DFT results

| formula | space group | theory | remark | result | lab value |
|---|---|---|---|---|---|
| ordered GeS0.4Se0.4Te0.2 | R3m | PBEsol | doubtful: it relaxed to a cell whose proportions differ from the given one's by over 8% | directionally averaged hole effective mass (harmonic mean) 0.289 m0 | - |
| Na2HgBr3Cl | Cm | PBEsol | doubtful | directionally averaged hole effective mass (harmonic mean) 1.110 m0 | - |
| LiZn2AlS4 | I-42m | PBEsol | - | directionally averaged hole effective mass (harmonic mean) 0.685 m0; G_Hill 27.98 GPa; Hill-averaged Young's modulus 73.13 GPa; c11 86.04 GPa; c12 49.19 GPa | - |
| SrH2SnO2BrCl | Cm | r²SCAN | doubtful: two programs disagree under PBEsol | directionally averaged hole effective mass (harmonic mean) 1.625 m0 | - |
| ordered InSe0.25S0.75 | Pm | MS-B86bl | - | directionally averaged hole effective mass (harmonic mean) 0.319 m0 | - |
| ordered LiIn0.5Al0.5Se1.5S0.5 | P1 | PBEsol | doubtful | directionally averaged hole effective mass (harmonic mean) 0.604 m0 | - |
| Na3Sc2AlSb3H3 | R3 | MS1 | doubtful | directionally averaged hole effective mass (harmonic mean) 0.849 m0 | - |
| Sc2Se3 | Pnma | r²SCAN+rVV10 | - | directionally averaged hole effective mass (harmonic mean) 0.546 m0 | - |
| LaLuO3 | P-6m2 | LDA (VWN) | - | directionally averaged hole effective mass (harmonic mean) 1.767 m0 | - |
| MgTiO3 | C2/m | r²SCAN | - | directionally averaged hole effective mass (harmonic mean) 2.499 m0; G_Hill 61.56 GPa; Hill-averaged Young's modulus 158.9 GPa; Voigt-Reuss-Hill Poisson ratio ν_VRH 0.291; vL (polycrystal) 7.748 km/s | MgTiO3 (ilmenite structure, R-3): longitudinal speed of sound 8.38 km/s (polycrystal) |
| In6AlP4As3 | R3m | r²SCAN | - | directionally averaged hole effective mass (harmonic mean) 0.164 m0 | - |
| Rb2InLuS4 | P2/m | LDA | - | directionally averaged hole effective mass (harmonic mean) 0.511 m0 | - |
| Cs2LiIrCl6 | Fm-3m | PBEsol | - | directionally averaged hole effective mass (harmonic mean) 2.342 m0; G_Hill 11.62 GPa; Hill-averaged Young's modulus 30.23 GPa; Voigt-Reuss-Hill Poisson ratio ν_VRH 0.301; vL (polycrystal) 3.003 km/s | - |
| Y3Sc2InN6 | Cmmm | PBEsol | - | directionally averaged hole effective mass (harmonic mean) 0.414 m0 | - |
| SrZn2P2 | P-3m1 | LDA | - | directionally averaged hole effective mass (harmonic mean) 0.209 m0 | - |
| KLi5F6 | C2/m | HSEsol | doubtful | directionally averaged hole effective mass (harmonic mean) 4.000 m0 | - |
| ScNaSSe | R3m | PBEsol | doubtful | directionally averaged hole effective mass (harmonic mean) 0.425 m0 | - |
| MgLaCuP2 | P3m1 | r²SCAN | - | directionally averaged hole effective mass (harmonic mean) 0.418 m0; G_Hill 46.71 GPa; Hill-averaged Young's modulus 117.7 GPa; c11 152.5 GPa; c12 45.09 GPa | - |
| YSeF | P4/nmm | r²SCAN+D3(BJ) | - | directionally averaged hole effective mass (harmonic mean) 0.453 m0 | - |
| KLiWO4 | I-4 | r²SCAN | doubtful | directionally averaged hole effective mass (harmonic mean) 6.505 m0 | - |
| PbZn2HgSe2Te2 | Cm | r²SCAN | - | directionally averaged hole effective mass (harmonic mean) 0.766 m0; G_Hill 11.47 GPa; Hill-averaged Young's modulus 30.47 GPa; Voigt-Reuss-Hill Poisson ratio ν_VRH 0.329; vL (polycrystal) 2.608 km/s | - |
| Cd6S2Te3Se | P1 | LDA | - | directionally averaged hole effective mass (harmonic mean) 0.173 m0 | - |
| Hf2N2Se | Immm | r²SCAN | - | directionally averaged hole effective mass (harmonic mean) 0.391 m0 | - |
| Li2GeS3 | Imm2 | BLYP | - | directionally averaged hole effective mass (harmonic mean) 1.249 m0; G_Hill 16.43 GPa; Hill-averaged Young's modulus 42.06 GPa; Voigt-Reuss-Hill Poisson ratio ν_VRH 0.280; vL (polycrystal) 4.789 km/s | - |